{"compound": "molybdenum phosphide (MoP)", "space_group": "P-6m2", "system": "freestanding 1.12 nm thick membrane with (10-10) surface orientation, made, asymmetric slab of 8 atomic layers, ordered O adlayer (9.7 atoms/nm²) on the P-terminated top surface", "method": "r2SCAN", "remark": "this method missed its lab check on elements' work functions", "work function (mean of the top and bottom faces) [eV]": 5.51}
{"compound": "pristine (001) facet of m-HfO2", "system": "surface Hf atom (bonded to 6 O; 0.8 Å below the adsorbate-free surface's top heavy atom) beside intact adsorbed SiMe2(NMe2)2, adsorbed at an areal density of 0.95/nm²", "method": "r²SCAN ΔSCF on r²SCAN+rVV10 geometries", "remark": "its lab check passed, but had no case like this; the surface is metastable, as it has a lower form; a bond of the surface opens; less sure for a transition metal in a compound", "core-level Hf 4f7/2 binding-energy shift (relative to the substrate's own line) [eV]": -0.28, "initial-state part of the Hf 4f7/2 shift (relative to the substrate's own line) [eV]": -0.36, "final-state (screening) part of the Hf 4f7/2 shift (relative to the substrate's own line) [eV]": 0.08}
{"compound": "amorphous GaZnO_x (Ga/Zn = 1/1)", "system": "Ga atom (bonded to 4 O at 1.81 to 1.92 Å) (the 6th highest in coupling of 6 such), quenched structure 3, no defects", "method": "HSE06 on r²SCAN geometries", "remark": "such values missed their lab check; a learned potential made the glass", "quadrupole coupling C_Q of ⁷¹Ga [MHz]": -20.7}
{"compound": "Si(110), with one H on each top Si atom", "system": "etch step (*Si)(*SiH)2Si• + CH2F2(g) → (*Si)(*SiH)2SiF + CH2F(g) (the dangling bond taking F from CH2F2), 1.25 nm² cell", "method": "r²SCAN+rVV10", "remark": "its k-points omit Γ, so the gap may be too wide", "highest occupied level of the slab (before the step, relative to vacuum) [eV]": -5.07, "lowest unoccupied level of the slab (before the step, relative to vacuum) [eV]": -3.87, "highest occupied level of the slab (after the step, with any gaseous product gone, relative to vacuum) [eV]": -5.45}
{"compound": "polar orthorhombic (Pca21) ZrO2 with Mg on 6.25% of the cation sites and Mo on 6.25% of the cation sites", "system": "stress-free, one Zr28Mg2Mo2O64 SQS, homogeneous ferroelectric reversal along the tetragonal-mediated path", "method": "r2SCAN", "remark": "the same calculation in r2SCAN+rVV10 missed its lab check; real films switch at far lower fields", "intrinsic coercive field from the path's steepest slope (forward) [MV/cm]": 6.3, "intrinsic coercive field from the path's steepest slope (backward) [MV/cm]": 6.1}
{"compound": "amorphous In-Ga-Zn oxide (In:Ga:Zn = 4:2:3)", "system": "Ga atom (with a share of the trapped electrons; neighbours O at 1.84, 1.91 and 2.11 Å; nearest metal Zn at 2.46 Å; 1.49 Å from the defect) at an O vacancy with one H 2.2 Å away (charge -1; as H on metal; the missing O was bonded to 1 In, 1 Ga and 2 Zn; the metals nearest to the vacant site are Zn at 1.4 Å, Ga at 1.5 Å, Zn at 2.0 Å, In at 2.4 Å and Zn at 3.4 Å)", "method": "r2SCAN", "remark": "a learned potential made the glass; it may ionize in a larger cell; metals trap two of the electrons, and in HSE06 such forms are almost never as stable as charge +1", "gain of s electrons in the atom's sphere (relative to the same atom without the defect)": 0.15}
{"compound": "Nb2O5 glass", "system": "reaction Nb-O + CH3OH → Nb-OCH3 + H-O of one molecule with one Nb-O bond, post-reaction configuration for one typical 2.15 Å bond, original first shell of the attacked Nb: 6 O, of the leaving O: 3 Nb at 118° and 131° to the bond", "method": "r²SCAN+rVV10", "remark": "a learned potential made the glass; other bonds change too; the attacked bond doesn't fully break", "Bader charge of the attacked Nb [e]": 2.85, "Bader charge of the leaving O [e]": -1.31, "Bader charge of the molecule's O [e]": -1.20, "Bader charge of the transferred H [e]": 0.65}
{"compound": "oxidation of the Si-Si bond in the silicon cluster model Si(OH)3-SiH(SiH3)2 by H2O2 in aqueous solution", "system": "3 additional explicit water molecules, 1 M etchant, stepwise oxidation", "method": "r²SCAN-D4/SMD//B3LYP-D4", "remark": "this method missed its lab check", "Gibbs energy of the reactant complex relative to the separated reactants (25 °C) [kJ/mol]": 13.1, "Gibbs energy of the first intermediate relative to the separated reactants (adduct, 25 °C) [kJ/mol]": 61.8, "Gibbs energy of the second transition state relative to the separated reactants (H transfer, 25 °C) [kJ/mol]": 57.7, "Gibbs energy of the second intermediate relative to the separated reactants (adduct, 25 °C) [kJ/mol]": 47.0, "Gibbs energy of the third transition state relative to the separated reactants (Si-O forms, Si-Si breaks, O-O breaks and 2 H transfers, 25 °C) [kJ/mol]": 51.8, "Gibbs energy of the product complex relative to the separated reactants (25 °C) [kJ/mol]": -508.5}
{"compound": "InGaZnO4", "space_group": "P2/m", "system": "Hf on In's site next to Zn on Ga's site, Ga and Zn ordered in rows, charge +1, spin 1/2, on the In site with 6 O at a mean 2.19 Å, about Cs symmetry, nucleus: Zn with 5 O at 1.96 to 2.20 Å, 2.05 Å from the atom with the most spin, mean of 2 alike", "method": "r²SCAN on HSE06 geometries", "quadrupole coupling eQVzz/h of ⁶⁷Zn [MHz]": 15.1, "net spin on the atom (in its Voronoi cell) [electrons]": 0.004}
{"compound": "monoclinic zirconia", "system": "Ru on the Zr site (RuZr), charge -1, spin 1/2, about C1 symmetry, nucleus: Zr with 7 O at 2.05 to 2.27 Å, 3.17 Å from the atom with the most spin", "method": "PBEsol on HSE06 geometries", "remark": "not checked against measurements", "quadrupole coupling eQVzz/h of ⁹¹Zr [MHz]": -20.2}
{"compound": "adsorbate-free β-Si3N4(0001)", "system": "Cl atom (in Cl2Si; bonded to Si, and to Si of the surface) of the adsorbed product of the step SiCl3* → SiCl2* + Cl* (earlier: Si2Cl6 dissociates at its bond to SiCl3; SiCl3 = trichlorosilyl), adsorbed at an areal density of 0.67/nm²", "method": "HSE06 ΔSCF on r²SCAN+rVV10 geometries", "remark": "its lab check passed, but had no case like this; the surface is metastable, as it has a lower form; the product may have lower forms", "core-level Cl 2p3/2 binding energy (from the vacuum level of the adsorbate-free surface, calibrated to one measured line) [eV]": 205.83}
{"compound": "cyclo-C(CH2CH3)CH2CH2CH2CH adsorption structure on CoSi2(110) with Co/Si surface termination", "method": "RPBE//rev-vdW-DF2", "remark": "the same calculation in rev-vdW-DF2 missed its lab check", "adsorption energy (negative if bound) [eV]": 0.26, "formation energy (against CH4(g) and H2(g)) [eV]": 7.05}